| formula | symmetry | method | result |
|---|---|---|---|
| V3MoO6 | R3 | r2SCAN+U+rVV10, with HSE06's ε∞ | highest optical phonon frequency for q → 0 including the nonanalytic term 698 cm-1 |
| triclinic Rb3Se5 | P1 | G0W0 with the Bethe-Salpeter equation (from r2SCAN) | calculated optical energy gap from BSE on top of G0W0 1.34 eV; lowest zero-momentum exciton energy E_X (G0W0/BSE) 1.37 eV; calculated excitonic binding energy entering the optical bandgap 0.33 eV |
| orthorhombic Ag3SbSe4 | Pmn2_1 | G₀W₀@r2SCAN | electron complexity factor (G0W0) 0.9; G0W0 electron effective mass along the lightest direction 0.16 m_e; maximum eigenvalue of the G0W0 electron effective mass tensor 0.17 m_e; assured N_v*K* for electrons from one-shot GW 0.9; assured electron density-of-states effective mass (G0W0) 0.15 m_e |
| Cu3GaS4 | I-42m | r2SCAN meta-GGA | magnetic moment per atom 0.00 μB/atom |
| Bi3W2SbO12 | P1 | HSE06 hybrid DFT | calculated band-gap energy 2.63 eV |
| scheelite-type YAsO4 | - | DD-RSH-CAM with spin-orbit coupling | calculated band-gap energy 7.82 eV |
| Nb3Si2 | P4/mbm | r2SCAN meta-GGA | ρ_calc 7.01 g/cm3; E_compound − E_competing phases 16 meV per atom; atomisation energy per atom 6.43 eV per atom; DOS(E_F) 0.66 per eV per atom |
| V4BC2 | Cmcm | r2SCAN meta-GGA | modulus of rigidity 164 GPa; E 410 GPa |
| monoclinic SrCu2(SeO3)2Cl2 | P2_1 | r2SCAN+U | phonon mean free path at 50% cumulative lattice thermal conductivity at 300 K (BTE, r2SCAN+U) 22.0 nm; four-phonon contribution to the total scattering rate of heat-carrying phonons at 300 K (BTE, r2SCAN+U) 10.0 % |
| trigonal MnHfCl6 | P-31c | r2SCAN+U+rVV10 | ΔH_f -1.93 eV per atom |
| rhombohedral Li3H2 | R-3m | r2SCAN+rVV10, from the optical spectrum | plasma frequency ω_p of the free electrons 3.68 eV |
| orthorhombic Ti4ON | Fdd2 | r2SCAN meta-GGA | calculated band-gap energy 0.00 eV |